crystal, space group, method, cohesive energy [eV/atom]
ZnGaAlS4, I-4, AFQMC, 3.939